First-principles data

| compound | space group | functional | hyperbolic window width [eV] | mean ε2 over 800–2500 nm (interband only, no Drude term) |
|---|---|---|---|---|
| orthorhombic SrGa$_{2}$Al$_{4}$ | Cmmm | r²SCAN | 0.00 | 38 |
| rhombohedral Pd$_{2}$AgB | R3m | r²SCAN | 0.07 | 12 |
| rhombohedral Hf$_{3}$Ni$_{8}$Cu | R3m | r²SCAN | 0.00 | 52 |
| monoclinic Rb$_{3}$Y$_{2}$ZrS$_{6}$ | C2/m | r²SCAN+rVV10 | 0.34 | 0.15 |
| monoclinic Ca$_{3}$Ni$_{2}$Ga$_{4}$ | C2/m | r²SCAN | 0.00 | 32 |
| tetragonal Pd$_{8}$Se | I4/mmm | r²SCAN | 0.00 | 80 |
| tetragonal Rh$_{2}$IrCu | P4/mmm | r²SCAN | 0.00 | 99 |
| orthorhombic SrAg$_{2}$Zn | Pnma | r²SCAN | 0.00 | 36 |